DFT results

HSE03 gives a neutral Sr vacancy in SrMg2PtIn [I4mm] (25-atom cell) an electronic density of states near the Fermi level (within about 0.4 eV) of 0.425 states/eV per atom. mBEEF predicts that Mn4Co3 [R-3] has an electronic density of states near the Fermi level (within about 0.4 eV) of 0.821 states/eV per atom, a spin polarization near the Fermi level of 41.76 % and a largest atomic spin magnetic moment of 3.691 μ_B. DFT-r2SCAN gives Ir3Fe2Ni2 [Cmcm] an electronic density of states near the Fermi level (within about 0.4 eV) of 0.874 states/eV per atom, a spin polarization near the Fermi level of -11.65 % and a largest atomic spin magnetic moment of 3.113 μ_B. DFT-PBEsol predicts that a neutral interstitial O atom in V5P3N [P63/mcm, #193] (36 atoms/cell) has an electronic density of states near the Fermi level (within about 0.4 eV) of 0.806 states/eV per atom. DFT-r2SCAN gives Mg3LaY2Zn6In3 [C2] an electronic density of states near the Fermi level (within about 0.4 eV) of 0.451 states/eV per atom and a ΔH_mix relative to MgLaZn2In (F222) and MgYZn2In (F222) of 2.524 meV per atom. DFT-PBEsol gives a neutral Sn vacancy in In5Sn2 [C2/m, #12] (28 atoms/cell) an electronic density of states near the Fermi level (within about 0.4 eV) of 0.467 states/eV per atom. DFT-PBEsol gives Sr on the Ba site (10-fold site) in barium chromate(V) [R-3m, #166] (1 out of 6) an electronic density of states near the Fermi level (within about 0.4 eV) of 0.397 states/eV per atom, a spin polarization near the Fermi level of 98.02 %, a net spin magnetic moment per cell of 4 μ_B and a largest atomic spin magnetic moment of 0.716 μ_B. DFT-HSE06 gives the neutral La self-interstitial in Ca6LaTe8 [I4/mmm, #139] (30 atoms/cell) an electronic density of states near the Fermi level (within about 0.4 eV) of 0.145 states/eV per atom. r²SCAN+rVV10 predicts that Se substituting for O in La2BiO2 [I4/mmm] (1 in 10) has an electronic density of states near the Fermi level (within about 0.4 eV) of 0.185 states/eV per atom. DFT-PBEsol gives Li on the Zn site (site 3 of 3) in La2CuZn4Ga3 [C222, #21] (1 out of 12) an electronic density of states near the Fermi level (within about 0.4 eV) of 0.465 states/eV per atom. DFT-HSE06 gives ZrCd [P4/nmm, #129] an electronic density of states near the Fermi level (within about 0.4 eV) of 0.581 states/eV per atom. r²SCAN+rVV10 predicts that TaCo [P63/mmc] has an electronic density of states near the Fermi level (within about 0.4 eV) of 1.107 states/eV per atom. DFT-HSE06 predicts that Ti3HfCN3 [Pm-3m, #221] has an electronic density of states near the Fermi level (within about 0.4 eV) of 0.310 states/eV per atom. DFT-HSE06 predicts that Mo on the Ta site (15-fold site) in Ta3GaC [Cmcm, #63] (1 out of 18) has an electronic density of states near the Fermi level (within about 0.4 eV) of 0.299 states/eV per atom. DFT-HSE06 gives Zr substituting for W in δ-WN [P-6m2] (1 in 18) (remark: doubtful: this method may have relaxed the cell to another structure than the given one) an electronic density of states near the Fermi level (within about 0.4 eV) of 0.359 states/eV per atom. DFT (LDA) gives Fe11Co5 [P4/mmm, #123] an electronic density of states near the Fermi level (within about 0.4 eV) of 0.839 states/eV per atom, a spin polarization near the Fermi level of -28.20 % and a largest atomic spin magnetic moment of 2.545 μ_B.